Computed values

Within MACE-MPA-0 (machine-learned potential), NbAuZn [Cmcm] (remark: doubtful: it relaxed to a cell whose proportions differ from the given one's by over 8%) is found to have a V/N of 17.1 Å³ per atom.